[HSE06 hybrid DFT] Ag3ThI2Cl6 [C2/m, No. 12]: calculated energy band gap = 0.0 eV
[HSE06 hybrid DFT] Rb2Hg2SnTe4 [C2/m, No. 12]: calculated energy band gap = 0.8 eV
[HSE06 hybrid DFT] Cu2ZnSi [R-3m, No. 166]: calculated energy band gap = 0.0 eV
[HSE06 hybrid DFT] NaMgUCl6 [P-31c, No. 163]: calculated energy band gap = 3.3 eV